Simulation summary

| crystal | system | method | remark | ground-state IAO charge of Si [e] |
|---|---|---|---|---|
| SiO2/4H-SiC(11-20) stack | Si atom (bonded to 3 O at 1.62 to 1.63 Å and 1 Si at 2.35 Å; 1.3 Å from the defect's centre; 5.1 Å into the amorphous SiO2 from the interface) at an O vacancy (charge 0; 4.4 Å into the amorphous SiO2 from the interface) in a stack | HSE06 | one small model of the interface | 1.38 |